Calculated properties

With HSE06 hybrid DFT, we obtain for an O vacancy near the interface of HfO2/SiO2 on Si0.75Ge0.25(001) strained to Si (0.3 Å into the Si0.75Ge0.25 from interface 1, the upper (001) face of Si0.75Ge0.25 against SiO2, total charge 0, reaction: Si-Si + H2S → Si-SH + H-Si) (remark: one path at one site in one model; an end point may not be fully relaxed; more than one step, with one saddle converged; not checked against measurements) a TS energy referenced to the separated reactants, neutral site and gas-phase H2S of 1.29 eV.